Simulation summary

| crystal | symmetry | functional | result |
|---|---|---|---|
| Ba3 O6 V2 | No. 139 | r2SCAN | DOS within ~0.4 eV of E$_F$ 0.400 states/eV per atom; spin polarisation in the vicinity of the Fermi level 84.39 % |
| HfTi2Si3 | P-1 | MS-PBEl | DOS within ~0.4 eV of E$_F$ 0.403 states/eV per atom |